Calculated properties

We ran r2SCAN+rVV10 on pyridine adsorbed on hydroxylated α-Al2O3(0001), with 5.1 terminal OH and 5.1 bridging OH per nm² (0.73 intact molecules per nm²) (remark: a bond of the surface opens) and found that its shortest bond from adsorbate N to surface Al is 2.01 Å and its largest change in C-N bond length on adsorption is 0.011 Å.